Calculated properties

crystal; space group; system; method; average DOS within approximately ±0.2 eV of the Fermi level [states/eV per atom]; mean magnitude of the group velocity on the Fermi surface [10⁵ m/s]
rhombohedral Cd₂SbCl; R3m, no. 160; on the lattice of Cd2AsCl; r2SCAN; 0.180; 4.924